First-principles data

Task: estimate the r²SCAN+rVV10 result for an N atom (bonded to 2 C and Ta, and to Al of the surface; one of 2 alike) of intact adsorbed Ta(NtBu)(NEt2)3 on bare alpha-Al₂O₃ (0001) (at a coverage of 0.73/nm²) (remark: partly dissociated, with a bond stretched by over 18%).
Answer: bond length N-C 1.48 Å, bond length N-Ta 2.37 Å, bond length N-Al (to the surface) 1.88 Å and height above the adsorbate-free surface's top heavy atom 2.3 Å